SSeW (R3m, No. 160), sheet, 4 layers thick
functional: r2SCAN meta-GGA
remark: doubtful
ionization energy: 5.8 eV

zinc-blende CTi (F-43m, No. 216)
functional: optB86b-vdW
calculated widest band gap in the vicinity of the Fermi level: 0.385 eV
calculated HOMO-LUMO gap: 0.385 eV